DFT results

optB86b-vdW predicts that Ni8N [Fm-3m] (remark: doubtful: it includes the strain energy of another functional's geometry) has a formation energy per atom of 0.02 eV per atom.

SevenNet-0 (machine-learned potential) gives monoclinic Ba2La2O2Se3 [C2/m] a volume of 28.6 Å³/atom.